Calculations on rhombohedral Y2HfB6 (R-3m) with PBE (remark: doubtful: it includes the strain energy of another functional's geometry) yield a ΔE_mix vs. P6/mmm YB2 and P6/mmm HfB2 of 31.11 meV/atom.